Within RPBE on r²SCAN+rVV10 geometries, a single Bi atom on unsupported monolayer hexagonal BN with a one-ring, six-atom pore (remark: the same calculation in r2SCAN+rVV10 missed its lab check) is found to have a −ΔE_ads at the most stable site, relative to the free atom of 3.96 eV and a relative energy of the deepest site (zero: adatom on pristine sheet) of -4.07 eV. the gas-phase dissociative ionization e⁻ + CClBrI2 → CBrI2 + Cl⁺ + 2 e⁻ was studied in CCSD(T)//ωB97X-D3(BJ), where its thermochemical threshold Eth(0 K) equals 15.70 eV. Within LAK on r²SCAN geometries, a Zn atom (bonded to 4 O; 3.71 Å from the defect) at an O vacancy (charge 0; the missing O was bonded to 1 In and 3 Zn; nearest metals Zn at 1.8 Å, Zn at 1.8 Å, Zn at 1.8 Å, In at 2.2 Å and Zn at 3.1 Å) in amorphous In-Zn-O with In:Zn = 1:3 (remark: such values missed their lab check; a learned potential made the glass; includes a lasting rearrangement of the glass) is found to have a ⁶⁷Zn C_Q of 22.2 MHz. CH2C(O)CHC(C)O* + O* -> CH2C(O)CC(C)O* + OH* on Mo (321) was studied in rev-vdW-DF2 (remark: not checked against measurements), where its ΔE of reaction with adsorbates at infinite separation equals 0.74 eV. Within DFT (PBEsol), the band of the N-H stretch of hydrogen-bonded NH2 bonded to Al (3 modes per cell) on AlN(0001), with NH2 on three in four of the top Al atoms and NH3 on the rest (1.0 nm² cell) (remark: the slab has an unscreened polarization field) is found to have a mean internuclear distance r of the bonds taking part in the stretch of 1.036 Å. an O vacancy in amorphous In-Ga-Zn oxide (In:Ga:Zn = 1:1:2) (162-atom sample no. 6, Fermi level at the conduction band minimum, against ½O2) was studied in DD-PBE0 (remark: a learned potential made the glass; not checked against measurements), where its lowest defect formation energy over all sites, charge state +2 equals 3.62 eV and its lowest defect formation energy over all sites, charge state 0 equals 2.71 eV. Within DD-PBE0, an O vacancy holding two H in amorphous InGaZnO4 of low density (5.53 g/cm³) (Fermi level at the conduction band minimum, against ½O2 and ½H2) (remark: a learned potential made the glass; not checked against measurements) is found to have a formation energy standard deviation among defect sites, charge +2 of 0.42 eV and a formation energy standard deviation among defect sites, charge 0 of 0.44 eV. the formation of IrH(CH2CHCH2)(NH2)(CO)2 from Ir(CH2CHCH2)(CO)2 and NH3 by gas-phase oxidative addition was studied in transition-state theory with Eckart tunneling on CCSD(T)//ωB97X-D3(BJ) (remark: the same calculation in ωB97M-V missed its lab check on rates; may be far slower at low pressure; its basis overbinds saddles with such heavy atoms, so the barrier is probably too low), where its log₁₀[k∞(100 °C)/(cm³ molec⁻¹ s⁻¹)] equals -32.2, its log₁₀[k∞(200 °C)/(cm³ molec⁻¹ s⁻¹)] equals -28.3, its log₁₀[k∞(300 °C)/(cm³ molec⁻¹ s⁻¹)] equals -25.7 and its log₁₀[k∞(400 °C)/(cm³ molec⁻¹ s⁻¹)] equals -23.8. gaseous SiCl (name: chlorosilylidyne radical) was studied in CCSD(T)//ωB97X-D3(BJ) (remark: not checked against measurements), where its vertical ionization potential equals 7.43 eV, its EA (vertical) equals 1.05 eV and its E(neutral) − E(anion) at the anion's equilibrium geometry equals 1.39 eV. the vapor-phase elimination of atomic Br from GaBr3(C2H4) to give GaBr2(C2H4) was studied in CCSD(T)//ωB97X-D3(BJ) (remark: not checked against measurements), where its BDE at 0 K equals 3.51 eV. The ligand transfer F* + HCl → Cl* + HF, which hands Cl to a top Zr atom (originally bonded to 6 F) on β-phase ZrF4(100) (surface area of 1.54 nm² per cell) was studied in ωB97M-V//r²SCAN+rVV10 (remark: r2SCAN+rVV10 missed its lab check on barriers; a barrierless path may exist), where its Ea from the adsorbed state equals 0.68 eV, its transition-state energy relative to the separated reactants equals 0.08 eV, its ETS − E_products(ads) equals 0.28 eV and its overall activation energy with desorption included, taken as the largest climb from any state to a later one equals 0.87 eV. Within r²SCAN+rVV10, rock salt-type GaN:Sc (66.7% of cations) (unstressed, disorder represented by a single Sc32Ga16N48 quasirandom cell) is found to have a cell volume per cation of 21.41 Å³. The reaction Si2H6 → SiH2(SiH3)* + H* on non-crystalline Al2O3 with 7.2 surface OH groups per square nanometer (A = 1.11 nm² per cell) was studied in optB88-vdW//r²SCAN+rVV10 (remark: r2SCAN+rVV10 missed its lab check on barriers; a lower path may exist; one patch of a glass that a learned potential made; the saddle may be that of another motion; the slab has a lower form), where its transition-state energy relative to the separated reactants equals 0.79 eV. The bound vacancy–nitrogen pair in Ir (Fm-3m, #225) (relative to the vacancy-free host, N adjacent to 3 Ir, NH3 as N source and H2 as by-product) was studied in DFT (r2SCAN) (remark: not checked against measurements), where its solution energy E_sol excluding zero-point energy equals 4.77 eV and its zero-point-corrected energy of solution ΔE_sol equals 4.34 eV. Within r²SCAN+rVV10, the reaction PH2(tBu) → C4H10P* + H* (by P-H scission, with the H going to the surface's O, opening one of the surface's Si-O bonds; PH2(tBu) = (tert-butyl)phosphine) on dehydrated amorphous SiO2 with 1.4 free OH groups per nm² and strained, exposed Si atoms (A = 1.45 nm² per cell) (remark: this method missed its lab check on barriers; one patch of a glass that a learned potential made; the slab has a lower form) is found to have an activation barrier relative to the adsorbed state of 0.98 eV and a transition-state energy relative to the separated reactants of -0.30 eV. Within RPBE//rev-vdW-DF2, the reaction CH* → C* + H* on Ni/Si-terminated NiSi(111) precovered with 7.8 Si per nm² (in-plane cell area 1.16 nm²) (remark: not checked against measurements; the surface itself rearranges) is found to have a ΔE of reaction with adsorbates at infinite separation of 0.62 eV. (2,4-dimethylpentadienyl)(ethylcyclopentadienyl)ruthenium adsorbed on a full inhibitor layer of acetic acid (bound by AcOH + NH2* → C2H3O2* + NH3; 4.3 per nm²), less one molecule per cell, on a-Si3N4 with 4.3 NH2/nm² and 4.3 NH/nm² (1.16 nm² supercell, gas pressure 10 Pa) was studied in transition-state theory on optB88-vdW//r²SCAN+rVV10 (remark: not checked against measurements; one patch of a glass that a learned potential made; the slab has a lower form; with estimated vibrations), where its log10 θeq of the intact molecule at 250 °C, neglecting reactions equals -3.7. Within RPA@r²SCAN on r²SCAN+rVV10 geometries, P21/c HfO2 (film constrained in plane to the (001) net of the polar phase, biaxially strained by -3%, in its own energetically favored orientation) (remark: not checked against measurements) is found to have an energy above the polar Pca2_1 film of -33.9 meV per formula unit. Within r²SCAN molecular dynamics, a recoil event initiated on the carbon sublattice of SiC (F-43m, #216) (27.1 eV PKA bonded to 4 Si, 184-atom supercell, 0 K, recoil along [0.75 0.4 1], 54° from the direction to a bonded neighbor, impact parameter 1.0 Å relative to the C atom 2.9 Å ahead, single trajectory) is found to have a kinetic energy of the primary knock-on atom at 270.61 fs of 0.51 eV. Within PBE0-D3(BJ)//ωB97X-D3(BJ), the gas-phase dissociative electron attachment e⁻ + SbCl2(SH) → SbCl(SH) + Cl⁻ (remark: not checked against measurements) is found to have a thermochemical threshold Eth(0 K) of -0.18 eV. SiMe3(OH) adsorbed on bare cubic TaN(100), distorted (associative (non-dissociative) adsorption at 0.65 nm⁻²) was studied in vdW-DF2 (remark: the same calculation in r2SCAN+rVV10 missed its lab check; the thin slab distorts; the surface is metastable, as it has a lower form; at best metastable, as a reacted form is lower in r2SCAN+rVV10), where its adsorption energy E_ads (negative = exothermic) equals -1.12 eV. Within r²SCAN+rVV10, an antiparallel-stacked HfSe2 bilayer in the AbC AcB configuration (layers pressed together at 8 GPa, registry given from bottom to top, anions as capital letters) (remark: not checked against measurements) is found to have a Γ-point valence band edge referenced to the upper vacuum level of -5.848 eV, a share of the VBM partial charge density in layer 1 from the bottom of 61 %, a share of the VBM partial charge density in layer 2 from the bottom of 39 %, an energy of the conduction band bottom at M with the top-side vacuum level set to zero of -4.949 eV, a projected weight of the lowest-energy conduction band state on layer 1 from the bottom of 34 % and a projected weight of the lowest-energy conduction band state on layer 2 from the bottom of 66 %. the gas-phase reaction AsH2(tBu) → AsH2 + tBu was studied in a collision-limit estimate on CCSD(T)//PBE0-D3(BJ) (remark: not checked against measurements), where its log10 of an upper bound on the high-pressure rate constant in s⁻¹ at 200 °C equals -7.6, its log10 of an upper bound on the high-pressure rate constant in s⁻¹ at 300 °C equals -2.9 and its log10 of an upper bound on the high-pressure rate constant in s⁻¹ at 400 °C equals 0.3. Cu substituting for Si at the Σ5 (210)[001] symmetric tilt grain boundary in diamond-cubic Si (charge 0, one solute atom per 0.99 nm²) was studied in DFT (r2SCAN) (remark: not checked against measurements), where its energy change on moving the solute from a substitutional site in bulk Si to the most stable segregation site equals -0.78 eV.